Cs3CoO3(O2) (space group C2/m) was studied in r2SCAN+U, where its highest magnetic moment on any atom equals 2.84 μ_B and its saturation magnetic polarisation Js equals 0.05 T.